First-principles data

[WC] Y2NiAl4Si2 (space group I4/mmm): D(E) averaged from about 0.2 eV below to about 0.2 eV above EF = 0.352 states/eV per atom
[HSE] Pt5Cu (space group P-6m2): D(E) averaged from about 0.2 eV below to about 0.2 eV above EF = 0.828 states/eV per atom
[GGA-PBEsol] CoIr2W (space group P4/mmm, tetragonal): D(E) averaged from about 0.2 eV below to about 0.2 eV above EF = 0.853 states/eV per atom, Fermi-surface average of vF = 3.391 10⁵ m/s, total-energy difference E − E_Cmcm = 83.62 meV/atom
[HSE] W2NbB6 (space group R-3m, rhombohedral): D(E) averaged from about 0.2 eV below to about 0.2 eV above EF = 0.246 states/eV per atom
[GGA-PBEsol] Ag3In2 (space group Fddd) (remark: doubtful: the k-mesh, or the interpolation on it, may be too coarse): D(E) averaged from about 0.2 eV below to about 0.2 eV above EF = 0.295 states/eV per atom
[GGA-PBEsol] SrAuSn2 (space group Cmcm): D(E) averaged from about 0.2 eV below to about 0.2 eV above EF = 0.348 states/eV per atom
[mBEEF] Al4CuTi2 (space group R-3m, rhombohedral), fixed Pt2CuAl4 cell: D(E) averaged from about 0.2 eV below to about 0.2 eV above EF = 0.487 states/eV per atom
[LDA] SnZrSe2Te2 (space group Cm): D(E) averaged from about 0.2 eV below to about 0.2 eV above EF = 0.283 states/eV per atom